DFT results

Crystal	Method	Remark	Bond dissociation energy at 0 K [eV]
cleavage of the IrFCl2–F bond in gas-phase IrF2Cl2	ωB97M-V//ωB97X-D3(BJ)	not checked against measurements	3.25